Computed values

With r2SCAN+rVV10, we obtain for NH3 adsorbate on the clean (110) surface of copper (coverage 0.93 × 10¹⁴ cm⁻², molecular state) a shortest bond from adsorbate N to surface Cu of 2.03 Å and a largest change in N–H bond distance upon adsorption of 0.002 Å.
With r2SCAN+rVV10, we obtain for 1,2,4-triazole adsorbed on bare Cu2O(111) (coverage 0.81 per nm², intact) a shortest bond from adsorbate N to surface Cu of 1.86 Å, a shortest H···O hydrogen-bond distance (adsorbate N-H donor) of 1.68 Å, a largest change in N–H bond distance upon adsorption of 0.042 Å, a largest change in C–N bond distance upon adsorption of -0.018 Å and a largest Δd(N-N) on adsorption of 0.007 Å.